Simulation summary

When the reaction Al-N + H2 → Al-H + H-N of one molecule with one Al-N bond in amorphous Al3O3N (at one 2.04 Å bond picked for a low transition state, with the attacked Al bonded to 1 O and 3 N, and the leaving N to 4 Al at angles of 107°, 110° and 112° to the bond) is calculated with rev-vdW-DF2 on r²SCAN+rVV10 geometries (remark: the same calculation in r2SCAN+rVV10 missed its lab check on reaction energies; a learned potential made the glass; the search is unsure in glasses with a metal), the ΔE_rxn (vs. free molecule + empty glass, negative = favourable) is 0.54 eV.

We ran RPBE//rev-vdW-DF2 on the reaction AlH(CH3)* → AlH* + CH3* on Al-terminated Ni2Al3(10-11) (remark: this method puts whole depositions too far uphill) and found that its reaction energy at infinite separation of the adsorbed species is -0.02 eV.

We ran optB88-vdW//rev-vdW-DF2 on dissociation of adsorbed Si2H6 into SiH3SiH2* and H* on the Ru/Si-terminated (110) surface of CsCl-type RuSi at a Cl precoverage of 7.2 nm⁻² (in-plane cell area 0.97 nm²) (remark: not checked against measurements; the surface itself rearranges; the layer rearranges into a higher form than its reference, and a lower one may exist; an adsorbate has partly split) and found that its reaction energy at infinite separation of the adsorbed species is 0.50 eV.

When the reaction CN* → C* + N* on Al/Co-terminated CoAl(110) precovered with 3.3 I per nm² (in-plane cell area 0.91 nm²) is calculated with r²SCAN+rVV10//rev-vdW-DF2 (remark: not checked against measurements; the slab's lower magnetic state isn't used), the reaction energy at infinite separation of the adsorbed species is 0.18 eV.

We ran r²SCAN on r²SCAN+rVV10 geometries on the reaction Si-N + H2 → Si-H + H-N of one molecule with one Si-N bond in hydrogenated amorphous silicon carbonitride (SiCN:H) with 21% H (modelled as Si46N32C26H28) (lowest found in a search over such bonds) (remark: the same calculation in r2SCAN+rVV10 missed its lab check on reaction energies; the glass is a bond-switching model; this glass's gap and easiest reactions may be those of defects) and found that its ΔE_rxn (vs. free molecule + empty glass, negative = favourable) is -0.78 eV.

When the reaction CH3C(CH2)N* → CH3CN* + CH2* on Si-terminated CoSi2(111) precovered with 2.7 Co per nm² (1.12 nm² cell) is calculated with r²SCAN+rVV10//rev-vdW-DF2 (remark: not checked against measurements; may include the slab's own magnetism), the reaction energy at infinite separation of the adsorbed species is 0.71 eV.

We ran HSE06-D3(BJ)//r²SCAN+rVV10 with a ωB97M-V cluster correction on the reaction GeCl2(g) → GeCl2* (addition to dangling bonds; the Ge atom bridges the two sites) at the two atoms of one dimer (bare Ge and bare Ge) on otherwise Cl-covered Ge(001) with a (2×1) reconstruction (A = 2.56 nm² per surface cell) (remark: not checked against measurements) and found that its energy of the product relative to the separated reactants is -0.91 eV.

When the etch step (*As)2(*AsH)GaCl → the surface without it + GaCl(g) (GaCl leaving; once the site has reacted with 1 HCl) on bare GaAs(110) slab (simulation cell of 1.35 nm²) is calculated with r²SCAN+rVV10 (remark: not checked against measurements), the reaction energy to separated products is 2.89 eV and the E_des of the gaseous product is 1.17 eV.

We ran RPBE//rev-vdW-DF2 on the reaction PCH3* → CH3* + P* on Al/Cu-terminated θ-CuAl2(101) (remark: not checked against measurements) and found that its reaction energy at infinite separation of the adsorbed species is -0.04 eV.

When the reaction Al-O + H2O → Al-OH + H-O of one molecule with one Al-O bond in LaAlO3 glass (one representative site: d(Al–O) = 1.78 Å, attacked Al neighbors 4 O, leaving O neighbors 2 Al + 1 La, ∠Al–O–X = 114°, 122° from this bond) is calculated with rev-vdW-DF2 on r²SCAN+rVV10 geometries (remark: the same calculation in r2SCAN+rVV10 missed its lab check on reaction energies; a learned potential made the glass; other bonds change too; the search is unsure in glasses with a metal), the ΔE_rxn (vs. free molecule + empty glass, negative = favourable) is 0.08 eV.

When the surface reaction Si2H6* → SiH3SiH2* + H* over Mo(110) in the presence of 2.3 adsorbed acac groups per nm² (1.75 nm² cell, acac: acetylacetonate) is calculated with rev-vdW-DF2 (remark: not checked against measurements; it may split as it lands; an adsorbed state may be short-lived; the layer has a lower arrangement that the search missed), the reaction energy at infinite separation of the adsorbed species is -1.20 eV.

When the reaction Ni(CH2CHCH2)* → Ni(CH2CHCH)* + H* on Al/Ni-terminated NiAl(110) precovered with 6.4 Al(CH3) per nm² (0.94 nm² cell) is calculated with r²SCAN+rVV10//rev-vdW-DF2 (remark: this method puts whole depositions too far uphill; the layer rearranges into a higher form than its reference, and a lower one may exist; an adsorbed state may be short-lived), the reaction energy at infinite separation of the adsorbed species is 0.84 eV.